Computed values

The 11 O atoms (those within 4 Å of the defect) at interstitial H (charge -1; as H on metal; nearest metals Zn at 1.7 Å, In at 1.8 Å, In at 2.8 Å, Ga at 3.3 Å and Zn at 3.5 Å) in InGaZnO4 quenched into the amorphous state at 3 K ps⁻¹ was studied in r²SCAN (remark: not checked against measurements; a learned potential made the glass; usually not the lowest form at this charge; without the cell's charged background, about 0.2 eV higher per unit of positive charge), where its average defect-induced change in the initial-state O 1s binding energy of the same atoms equals -0.03 eV.
Within r2SCAN on HSE06 geometries, a nearest-neighbor Cu_i–N_O pair in quartz (SiO2) (space group No. 154) (charge +1, spin 1/2, about C1 symmetry, nucleus: Si with 3 O at 1.60 to 1.64 Å and 1 N at 1.68 Å, 2.77 Å from the atom with the most spin, mean of 2 alike) is found to have a spin-up minus spin-down electron count in the atom's Voronoi cell of 0.002 electrons.